Calculated properties

crystal	space group	case	method	remark	result
Zr-Pd-Au compound ZrPd14Au	P4/mmm	neutral Pd vacancy (site 5 of 5), 32-atom cell, from the pure elements	HSE06	doubtful: it includes the strain energy of another functional's geometry	formation energy 1.40 eV
CoO (cobalt oxide)	P63mc	(10-10)-oriented surface, 11.7 Å film	TASK	not the ground state	net magnetic moment 1.50 μB/atom
Sc-Zr-Ru-Ga compound ScZrRuGa	P4mm	(110)-oriented surface, 11.5 Å film	r²SCAN+SOC	-	density of states within about 0.2 eV of the Fermi level 0.618 states/eV per atom
Cu2Cr3SbS8	R-3m	neutral S interstitial, 28-atom cell	r²SCAN+rVV10	-	density of states within about 0.4 eV of the Fermi level 0.110 states/eV per atom; spin polarisation near the Fermi level -3.43 %; net spin moment of the cell 16 μB; largest spin moment on one atom 2.821 μB
Cr2AlB2	Cmmm	(100) surface, 4.4 Å film	PBEsol	-	density of states within about 0.2 eV of the Fermi level 0.813 states/eV per atom; spin polarisation near the Fermi level 28.15 %; largest spin moment on one atom 1.454 μB
Ta5Ge (tantalum germanide)	Cmmm	-	PBEsol	-	formation energy -0.11 eV/atom
Y-Zn-Al compound Y4ZnAl3	P4/mmm	-	r²SCAN+SOC	-	density of states within about 0.2 eV of the Fermi level 0.423 states/eV per atom
Ag2FeCuAs2O8	P-4	-	PET-OMat-S (machine-learned potential)	doubtful: it relaxed to a cell whose proportions differ from the given one's by over 8%	elastic Debye temperature 238.2 K
HfTi2N2 (hafnium titanium nitride)	Immm	(010)-oriented surface, 8.2 Å film	HSE06	-	density of states within about 0.2 eV of the Fermi level 0.349 states/eV per atom
NaCu3V4O12	Im-3	Cd substituting for Cu, 1 in 6	PBEsol	doubtful: the cells may differ in a second way, such as a distortion that only some of them made, so their differences needn't come from the stated change	density of states within about 0.4 eV of the Fermi level 0.316 states/eV per atom
Co-Pt compound CoPt5	Cmmm	-	PBEsol	without LO-TO splitting	highest zone-center phonon frequency 202 cm-1
TiCo2NiSi2	P21/m	(010) surface, 7.3 Å film	PBEsol	-	work function 4.68 eV
Y-Ru-Ni compound Y4Ru3Ni	I4/mmm	(100)-oriented surface, 9.5 Å film	HISS	-	density of states within about 0.2 eV of the Fermi level 0.514 states/eV per atom
Pd3Se2 (palladium selenide)	R32	-	PET-OMat-S (machine-learned potential)	without LO-TO splitting	highest zone-center phonon frequency 202 cm-1
Rh2Ni2AsP	P4mm	Co substituting for As, 1 in 4	AM05	-	density of states within about 0.4 eV of the Fermi level 0.606 states/eV per atom; spin polarisation near the Fermi level -31.73 %; net spin moment of the cell 4.171 μB; largest spin moment on one atom 2.155 μB
Pd-Ag-Sn compound Pd2AgSn4	R-3m	(10-11)-oriented surface, 7.5 Å film	HSE06	-	computed band gap 0.00 eV
FeNi2	I4/mmm	(110) surface, 5.2 Å film	PBEsol	-	work function 4.89 eV
Y4Ag4SeS3Te4	Cm	-	MACE-MPA-0 (machine-learned potential)	-	formation energy -1.16 eV/atom
Mg2IrAl3	P63/mmc	(10-10) surface, 9.1 Å film	r²SCAN+D3(BJ)-ATM	-	work function 3.86 eV
Sc4CoSb (scandium cobalt antimonide)	C2/c	(110)-oriented surface, 12.8 Å film	PBEsol	-	computed band gap 0.00 eV
Y-Pt-Pd compound YPt2Pd3	C2/m	Zn substituting for Pt (next to 6 Pd and 6 Pt), 1 in 12	r²SCAN	-	lattice constant a 9.824 Å; lattice constant b 5.672 Å; lattice constant c 7.799 Å; mean distance from the doped site to its 12 nearest neighbours 2.844 Å; change in volume per atom 0.033 %
Ca-Y-Ir compound CaYIr	F-43m	(110)-oriented surface, 7.1 Å film	PET-MAD-S 1.6+D3(BJ) (machine-learned potential)	-	surface energy 1.16 J/m2
(010)-oriented In3GaP3Sb surface	Amm2	12.5 Å film	HISS	-	computed band gap 1.01 eV
Cu3Ag6Pd3Sn4	Cm	-	HSE06	-	density of states within about 0.4 eV of the Fermi level 0.275 states/eV per atom
AgAs2 (silver arsenide)	P21/c	Cu substituting for Ag, 1 in 8	PBEsol	-	substitution energy 0.01 eV
MnNi3Zn2	P-3m1	(10-10) surface, 3.5 Å film	PBEsol	-	surface energy 2.12 J/m2
PbSnO3 (lead tin oxide)	R-3	Sb substituting for Sn, 1 in 8	BEEF-vdW	doubtful: it includes the strain energy of another functional's geometry	substitution energy 1.75 eV
Zr-Ta-Ru compound ZrTaRu	I4mm	(100)-oriented surface, 11.1 Å film	LDA	doubtful: it includes the strain energy of another functional's geometry	surface energy 3.08 J/m2
BaMgBiH	P4/nmm	(101) surface, 8.4 Å film	r²SCAN	-	computed band gap 1.29 eV
Ti-Mn-In compound Ti2MnIn	P4/mmm	-	HISS	-	computed band gap 0.00 eV
Fe5Co	P-3m1	(11-20) surface, 5.9 Å film	PBEsol	-	work function 4.98 eV
L10 AuCu	P4/mmm	Lu substituting for Au, 1 in 16	PBEsol	doubtful	lattice constant a 2.887 Å